Q: What does r²SCAN+rVV10 give for the band of the Si-Si stretch of Si bonded to C, two O and Si (mixed with the motion of the slab's own bonds; one mode per cell) at the reacting site after the step Si-H* + Si(nPr)(OMe)3 → Si-Si(nPr)(OMe)2* + MeOH on (2×1)-reconstructed Si(100) surface with each dimer atom capped by a single H (in-plane cell area of 1.2 nm²) (remark: the product may have lower forms)?
A: The vibrational frequency in the harmonic approximation is 485 cm⁻¹ and the harmonic frequency ω of the deuterated analog (D for H) is 456 cm⁻¹.

Task: estimate the DFT-r2SCAN result for C on Al's site next to C on Al's site in alpha-Al2O3 in R-3c (charge +2, Ci symmetry, local vibrational mode: the 6th highest of 6, mostly of atoms other than the defect's C and C) (remark: its lab check passed, but had no case like this).
Answer: vibrational frequency in the harmonic approximation 1037 cm⁻¹ and wavenumber ν̃ in the harmonic approximation with both defect C atoms labelled with C-13 instead of C-12 1036 cm⁻¹

Task: estimate the rev-vdW-DF2 result for the band of the O-H stretch of hydrogen-bonded OH bonded to Si (one mode per cell) at the reacting site after the step O-H* + O-HfCl3* → (O)2HfCl2* + HCl (earlier: HfCl4 binds at O-H and loses Cl as HCl) on amorphous SiO2 surface carrying 4.1 × 10¹⁴ OH/cm² (in-plane cell area of 1.5 nm²) (remark: such values missed their lab check in r2SCAN+rVV10; one small patch, and a learned potential made the glass; the product may have lower forms).
Answer: vibrational frequency in the harmonic approximation 3404 cm⁻¹

Task: estimate the rev-vdW-DF2 result for the band of the antisymmetric Hf-O stretch of OH bonded to two Hf (mixed with the skeletal bend at Hf bonded to N and six O; 4 modes per cell) on aminated monoclinic HfO2(001), with 3.8 bridging NH2 and 3.8 bridging OH per nm² (in-plane cell area of 1.1 nm²) (remark: such values missed their lab check in r2SCAN+rVV10; less sure, as it couples to atoms that were held).
Answer: ω_harm (intensity-weighted mean) 513 cm⁻¹

Task: estimate the DFT-r2SCAN result for the C_O-H_i associate in HZO (HfZrO4) in Pc, #7 (polar orthorhombic phase, Hf and Zr in alternate (001) planes, charge -1, at a 4-fold site of O, C1 symmetry, local vibrational mode: the 3rd highest of 3) (remark: its lab check passed, but had no case like this; may lie within the host's longitudinal optical band).
Answer: vibrational frequency in the harmonic approximation 793 cm⁻¹

Q: What does ωB97X-D3(BJ) give for gaseous PbCl3⁺ (singlet, cation of: lead trichloride)?
A: The harmonic vibrational frequency of mode 1 of 6 (ascending order) is 78 cm⁻¹, the harmonic vibrational frequency of mode 2 of 6 (ascending order) is 79 cm⁻¹, the harmonic vibrational frequency of mode 3 of 6 (ascending order) is 91 cm⁻¹, the harmonic vibrational frequency of mode 4 of 6 (ascending order) is 380 cm⁻¹, the harmonic vibrational frequency of mode 5 of 6 (ascending order) is 420 cm⁻¹ and the harmonic vibrational frequency of mode 6 of 6 (ascending order) is 420 cm⁻¹.

Task: estimate the RPBE at r²SCAN's lattice result for the V_Si-H_i associate in beta-silicon nitride (charge -3, Cs symmetry, local vibrational mode: the highest of 2 found about its light atoms, mainly a stretch of N-H).
Answer: vibrational frequency in the harmonic approximation 3201 cm⁻¹

Task: estimate the ωB97X-D3(BJ) result for gaseous SeH(SH)⁻ (doublet, anion of: hydrido(sulfanyl)selenium).
Answer: harmonic vibrational frequency of mode 1 of 6 (ascending order) 191 cm⁻¹, harmonic vibrational frequency of mode 2 of 6 (ascending order) 202 cm⁻¹, harmonic vibrational frequency of mode 3 of 6 (ascending order) 373 cm⁻¹, harmonic vibrational frequency of mode 4 of 6 (ascending order) 425 cm⁻¹, harmonic vibrational frequency of mode 5 of 6 (ascending order) 2476 cm⁻¹ and harmonic vibrational frequency of mode 6 of 6 (ascending order) 2757 cm⁻¹

Task: estimate the ωB97X-D3(BJ) result for gaseous PdF3 (name: palladium trifluoride).
Answer: harmonic vibrational frequency of mode 1 of 6 (ascending order) 75 cm⁻¹, harmonic vibrational frequency of mode 2 of 6 (ascending order) 184 cm⁻¹, harmonic vibrational frequency of mode 3 of 6 (ascending order) 208 cm⁻¹, harmonic vibrational frequency of mode 4 of 6 (ascending order) 606 cm⁻¹, harmonic vibrational frequency of mode 5 of 6 (ascending order) 653 cm⁻¹ and harmonic vibrational frequency of mode 6 of 6 (ascending order) 710 cm⁻¹

Task: estimate the r²SCAN+rVV10 result for the band of the bend of OH bonded to three In (the higher in wavenumber of 2 such; one mode per cell) at the reacting site after the step O-H* + MoO2Cl2 → O-MoO2Cl* + HCl on hydroxylated (111) surface of bixbyite In2O3 with a bridging OH density of 3.4 nm⁻² (in-plane cell area of 1.8 nm²) (remark: such values missed their lab check in r2SCAN+rVV10; the product may have lower forms).
Answer: vibrational frequency in the harmonic approximation 677 cm⁻¹ and harmonic frequency ω of the deuterated analog (D for H) 514 cm⁻¹

Q: What does rev-vdW-DF2 give for the band of the N-C stretch of CH3 bonded to N (mixed with the N-C stretch of CH2 bonded to C and N; skeletal bend at Hf bonded to five N; the highest in wavenumber of 3 such; one mode per cell) at the reacting site after the step N-H* + Hf(NEtMe)4 → N-Hf(NEtMe)3* + HNEtMe on AlN(10-10), with one NH2 on each top Al and one H on each top N (0.9 nm² cell) (remark: the product may have lower forms)?
A: The vibrational frequency in the harmonic approximation is 1114 cm⁻¹.

Q: What does PBEsol at r²SCAN's lattice give for the C_i-H_i associate in 4H-silicon carbide in P63mc, #186 (4H polytype, charge -1, C1 symmetry, local vibrational mode: the 2nd highest of 7 found about its light atoms, a bend or wag of H across its bond to C) (remark: further local modes may be missing)?
A: The vibrational frequency in the harmonic approximation is 1382 cm⁻¹.

Q: What does RPBE at r²SCAN's lattice give for the N_i defect in monoclinic zirconia (charge +2, C1 symmetry, local vibrational mode: the 2nd highest of 2, an asymmetric O-N-O stretch) (remark: its lab check passed, but had no case like this)?
A: The vibrational frequency in the harmonic approximation is 895 cm⁻¹.